When a BaAg5Zn2(010) slab [Immm] (11.4 Å thick) is calculated with WC, the N(E) within ~0.2 eV of EF is 0.424 states/eV per atom.

We ran MACE-MPA-0 (machine-learned potential) on HfTaV2Ge2 [Cmcm] and found that its formation energy from the elements is -0.5 eV per atom.